Calculated properties

rVV10 predicts that AlGaTe2 (space group Cm) (+3% biaxial strain in the (001) plane, other dimensions held) (remark: doubtful: the gap is so narrow that the bands may be crossed or inverted) has a calculated smallest direct gap of 0.105 eV.